First-principles data

We ran r²SCAN on Nb3AuGa (space group P213) and found that its NN Au–Ga separation is 2.61 Å and its NN Nb–Ga separation is 2.80 Å.

We ran r2SCAN+U on Rb2CaCuF6 (space group P4/mmm) and found that its mean atomic volume is 15.5 Å^3/atom.

We ran r2SCAN+rVV10 on RbAgTe (space group Pmma) and found that its V_zz at the Rb nucleus is 3.65 ×10²¹ V/m², its asymmetry parameter of the electric field gradient at Rb is 0.21, its magnitude of the Rb quadrupole coupling constant is 11.8 MHz, its highest ν_NQR(Rb) is 5.93 MHz, its V_zz at the Ag nucleus is -18.7 ×10²¹ V/m² and its asymmetry parameter of the electric field gradient at Ag is 0.18.

We ran r²SCAN on MnRuPtZn (space group F-43m) and found that its Zn 3d PDOS per atom integrated over occupied states is 10 and its E_F-referenced center of mass of the occupied Zn 3d partial DOS is -7.10 eV.

We ran r2SCAN+rVV10 shifted to the HSE06 gap on C6H10GdN3O11P2 (space group C2/c) and found that its n (E ∥ b, λ = 589 nm) is 1.61, its principal refractive index at 589 nm (axis inclined 11° to c) is 1.65 and its refractive index n at 29° from [100] (λ = 589 nm) is 1.73.

We ran r2SCAN+U on spinel cobalt ferrite (space group Fd-3m) and found that its E_form is -1.59 eV atom⁻¹. In experiments on it, the formation enthalpy is -1088.7 kJ/mol (cubic, 298 K).

We ran r²SCAN on NdNiGe2 (space group Cmcm) and found that its mean Bader basin volume V_Bader of Nd is 19.7 Å3, its mean Bader basin volume V_Bader of Ni is 14.3 Å3 and its mean Bader basin volume V_Bader of Ge is 20.1 Å3.

When MgTi2VO6 (space group R3) is calculated with r2SCAN+U, the second-order elastic constant C11 is 319 GPa, the second-order elastic constant C12 is 136 GPa, the second-order elastic constant C13 is 121 GPa, the second-order elastic constant C33 is 283 GPa, the second-order elastic constant C44 is 81.8 GPa and the second-order elastic constant C14 is 7.8 GPa.

We ran HSE on manganese uranate (space group Imma) and found that its size of the largest magnetic moment inside any manganese atomic sphere is 4.15 μB and its size of the largest magnetic moment inside any uranium atomic sphere is 0.14 μB. As measured, it has an ordered moment of 4.88 μB (orthorhombic, for Mn, 4.2 K).

We ran r²SCAN on Sr2Cu4Ga3Al (space group P-4m2) and found that its mean atoms-in-molecules (AIM) charge on Sr is 1.37 e, its mean atoms-in-molecules (AIM) charge on Cu is -0.74 e, its mean atoms-in-molecules (AIM) charge on Ga is -0.25 e and its mean atoms-in-molecules (AIM) charge on Al is 0.97 e.

We ran r2SCAN+U+rVV10 on Rb3Ag2NiCl8 (space group P-3m1) and found that its net magnetization is 0.030 T and its spin polarization at the Fermi level is 100 %.

We ran r²SCAN on WNiSi (space group Pnma) and found that its mean atomic volume is 12.5 Å^3/atom.